Simulation summary

Compound; Symmetry; Case; Theory; Theoretical minimum vertical band gap [eV]
CsSbN₂; Fd3̄m; pressurized to 4 GPa; r2SCAN+D3(BJ); 1.117